| crystal | space group | system | functional | result |
|---|---|---|---|---|
| B₄CoFe₇ | Amm2, #38 | neutral antisite cobalt on the boron sublattice, 36-atom simulation cell, with respect to the elemental phases | PBEsol | energy of formation 2.76 eV |
| HfS₉SeSn₄ | Cm, #8 | 2D sheet, 2-layer slab | r2SCAN+D3(BJ) | E_vac − E_CBM 5.58 eV |
| WRhNi6 | I4/mmm | (100) surface, 7.3 Å film | PBEsol | work function 4.94 eV |
| F₆Ni₂Sr | P3̄1m, #162 | - | PBEsol | C44 38.67 GPa; maximum spin magnetic moment on a single atom 1.675 Bohr magnetons; Poisson's ratio νH in the Hill approximation 0.344; longitudinal wave speed cL in a polycrystal 5.140 km s⁻¹; transverse elastic wave velocity in the polycrystal 2.508 km s⁻¹; elastic Debye temperature θD 350.9 K |